When an O atom (in O3Ru; bonded to Ru, and to 2 Ru of the surface) of the adsorbed product of the step RuO4 → RuO3* + O* on clean Ru(0001) surface (0.99 nm⁻² coverage) is calculated with r²SCAN+rVV10 (remark: the product may have lower forms), the bond length O-Ru is 1.96 Å, the shortest bond length O-Ru (to the surface) is 1.98 Å, the longest bond length O-Ru (to the surface) is 2.22 Å and the height above the adsorbate-free surface's top heavy atom is 1.7 Å.